Calculated properties

Crystal & Symmetry & Functional & Remark & Energy of mixing from AgInSe2 and KInSe2 in the I-42d structure [meV/atom] \\
\hline
KAgIn$_{2}$Se$_{4}$ & I-4 & MACE-MPA-0 (machine-learned potential) & doubtful: the cell and its end members may not have kept one structure & 49.16 \\